DFT results

InGaZnO4 (P2/m), Cr-on-Ga substitution (CrGa), Ga and Zn ordered in rows, charge 0, spin 3/2, about Cs symmetry, nucleus: O with 1 Ga at 1.86 Å, 1 Cr at 1.94 Å and 1 Zn at 2.01 Å, 1.94 Å from the atom with the most spin, mean of 2 alike / DD-PBE0 on HSE06 geometries / isotropic ¹⁷O hyperfine coupling a: -7.17 MHz / axial ¹⁷O hyperfine coupling b (A∥ = a + 2b): 2.14 MHz / quadrupole coupling eQVzz/h of ¹⁷O: 4.58 MHz / net spin on the atom (in its Voronoi cell): 0.038 electrons
amorphous SiO2 with 4.1 OH per nm², band of the symmetric N-C stretch of CH3 bonded to N (mixed with the rock of CH3 bonded to N; one mode per cell) at the reacting site after the step O-H* + O-Hf(C5H5)(NMe2)2* → (O)2Hf(C5H5)(NMe2)* + HNMe2 (earlier: HfCp(NMe2)3 binds at O-H and loses NMe2 as HNMe2), 1.5 nm² cell / GGA-PBEsol (remark: such values missed their lab check in r2SCAN+rVV10; one small patch, and a learned potential made the glass; the product may have lower forms) / harmonic wavenumber: 923 cm-1